First-principles data

Crystal, Symmetry, Case, Functional, Remark, Result
ScGa3Se4Te2, C2, -, GGA-PBEsol, -, volume 24.7 Å³/atom
In6P5As, C222, -, GGA-PBEsol, -, lowest optical phonon at the zone centre (negative if imaginary) 56.26 cm⁻¹; mean lattice thermal conductivity at 300 K 36.22 W/(m K); mean lattice thermal conductivity at 300 K with a single isotope of each element 36.40 W/(m K)
K3ScBr6, C2/m, -, DFT-LDA, doubtful: it includes the strain energy of another functional's geometry, formation energy -1.99 eV/atom
SrPdO3, C2/m, -, MACE-MPA-0 (machine-learned potential), without LO-TO splitting, highest zone-center phonon 586 cm-1
Cr3Ir, Pm-3n, -, optB88-vdW, -, formation energy -0.06 eV/atom
Zn3AsBrCl2, Pm, -, WC, -, formation energy -0.73 eV/atom
In3Ga2P2Sb3, R3m, -, DFT-LDA, -, lowest optical phonon at the zone centre (negative if imaginary) 27.93 cm⁻¹
CdAu2Sn, Pm, -, HSE, doubtful: it includes the strain energy of another functional's geometry, formation energy -0.13 eV/atom
Pt3Cd, Pm-3m, "(001)-plane biaxial strain: +1.6%, cell clamped out of plane", HSE, without LO-TO splitting, highest zone-center phonon 178 cm-1
Pt4AlGa3, Im-3m, -, rSCAN, -, density of states within about 0.4 eV of the Fermi level 0.380 states/eV per atom
AlBN2, Pmc21, at 6 GPa, GGA-PBEsol, -, volume 7.9 Å³/atom
HfSn2GeO8, Immm, -, r²SCAN, -, hole mass (harmonic mean over directions) 1.613 m_e